When dissociation of adsorbed SiH2OH into SiHOH* and H* on Si-terminated Mo3Si(110) is calculated with optB88-vdW//rev-vdW-DF2 (remark: the same calculation in rev-vdW-DF2 missed its lab check; the top lies below the separated reactants or products), the reaction barrier measured from the adsorbed reactant is 0.09 eV.

We ran optB88-vdW//rev-vdW-DF2 on MoCl4(ads) → MoCl3(ads) + Cl(ads) on Mo(110) at an O precoverage of 10.7 nm⁻² (1.12 nm² cell) (remark: the same calculation in rev-vdW-DF2 missed its lab check on clean surfaces' barriers; it may split as it lands; a ligand has nearly left the adsorbed molecule; the layer has a lower arrangement that the search missed) and found that its reaction barrier measured from the adsorbed reactant is 0.04 eV.

We ran r2SCAN+rVV10//rev-vdW-DF2 on the reaction Ru(EtCp)(dmpd)* → Ru(cyclo[C(CHCH3)CHCHCHCH])(dmpd)* + H* on Ru(0001) precovered with 3.8 NH per nm² (1.59 nm² cell, dmpd: 2,4-dimethylpentadienyl) (remark: the same calculation in rev-vdW-DF2 missed its lab check on clean surfaces' barriers) and found that its reaction barrier measured from the adsorbed reactant is 0.57 eV and its change in apparent activation energy relative to the clean surface, both measured from the gas phase is 0.95 eV.

We ran rev-vdW-DF2 on Al(CH3CH(CH2)CH3)2* → Al(CH3CH(CH2)CH3)* + CH3CH(CH2)CH3* on the Al/Ir-terminated IrAl(110) surface (remark: this method missed its lab check) and found that its reaction barrier measured from the adsorbed reactant is 0.45 eV.

We ran rev-vdW-DF2 on the reaction CH3CH(CH3)NC(CH3)NC(CH2)CH3* → CH3CH(CH3)NC(CH3)NC(CH)CH3* + H* on Co/Si-terminated CoSi(100) (remark: this method missed its lab check) and found that its reaction barrier measured from the adsorbed reactant is 1.28 eV.

We ran optB88-vdW//rev-vdW-DF2 on SiBr3CH3* → SiBr2CH3* + Br* on the Si-terminated tetragonal WSi2(112) surface (remark: the same calculation in rev-vdW-DF2 missed its lab check) and found that its reaction barrier measured from the adsorbed reactant is 0.50 eV and its transition-state level on the energy profile, with the gas-phase reactant as zero is -0.14 eV.

We ran r2SCAN+rVV10//rev-vdW-DF2 on the dissociation of CNH2* into NH2* and C* on Si-terminated C49 TiSi2(021) (lattice parameters a < c < b) (remark: the same calculation in rev-vdW-DF2 missed its lab check) and found that its reaction barrier measured from the adsorbed reactant is 0.52 eV.

When the reaction RuH2(PF3)2* → RuH(PF3)2* + H* on Ru/Si-terminated CsCl-type RuSi(110) is calculated with RPBE//rev-vdW-DF2, the reaction barrier measured from the adsorbed reactant is 0.36 eV.